crystal	space group	case	functional	result
Au7InGa3Rh3O14	P63	temperature: 300, grain: 50	Boltzmann equation in PET-MAD, on a structure that the potential relaxed and DFT didn't	average lattice thermal conductivity at room temperature from the Boltzmann transport equation with a machine-learned potential 12.82 W/m·K; largest principal value of the lattice thermal conductivity tensor at room temperature (machine learning interatomic potential, phonon BTE) 17.73 W/m·K; min. principal κL (300 K, BTE, MLIP) 10.37 W/m·K; max-to-min anisotropy ratio of the phonon thermal conductivity at room temperature from BTE calculations with a machine-learned force field 1.71; mean phonon thermal conductivity κph at room temperature for isotopically pure material (Boltzmann transport, machine-learned force field) 13.37 W/m·K; phonon ⟨Γ/ω⟩ at room temperature (MLIP, BTE) 1.11 %
PbSn2O5	Pbam, orthorhombic	-	r2SCAN	bulk modulus B 119 GPa
LaAlTeO6	P-6c2, hexagonal	-	HSE06	computed energy gap 5.41 eV
ordered ZnZr0.5Ti0.5N2	Pmc21, orthorhombic	-	r2SCAN	shear modulus 53 GPa; Young's modulus 143 GPa
ordered Ba0.5Ca0.5SnTeO6	P21, monoclinic	-	r2SCAN	r2SCAN-BTE κl ∥ a at room temperature 4.02 W/m·K; κph(300 K) parallel to b from the Peierls–Boltzmann equation at the r²SCAN level 5.68 W/m·K; r2SCAN BTE lattice thermal conductivity along c at room temperature 3.89 W/m·K; mean free path above which phonons carry half of the heat at room temperature (Boltzmann transport, r²SCAN) 41.1 nm; Tr(κL)/3 of the isotopically pure material at room temperature (BTE, r2SCAN functional) 4.56 W/m·K; four-phonon contribution to the total scattering rate of heat-carrying phonons at room temperature (BTE, r2SCAN) 3.6 %
MnNiAl2	I4/mmm	-	r2SCAN	r²SCAN fraction of the positive part of CTE(300 K) compensated by modes with γi < 0 0.00 %; mean linear thermal expansion coefficient at room temperature within the full quasi-harmonic approximation (r2SCAN) 17.5 ppm/K
ordered Sr0.5Ca0.5O	P4/mmm, tetragonal	-	Boltzmann equation in r2SCAN	fraction of the phonon thermal conductivity carried by interband tunneling at room temperature (r2SCAN BTE) 4.00 %; lattice thermal conductivity anisotropy ratio κ_max/κ_min at room temperature (BTE, r2SCAN) 1.12; lattice thermal conductivity along the least conductive direction at room temperature (r2SCAN) 6.30 W/m·K; average frequency-normalised phonon linewidth at room temperature (Boltzmann transport, r2SCAN) 6.40 %; average lattice thermal conductivity at room temperature from the Boltzmann transport equation with r2SCAN 6.80 W/m·K
Cd2AsI	Pmn21, orthorhombic	-	r2SCAN+rVV10	shear modulus 8 GPa; Young's modulus 21 GPa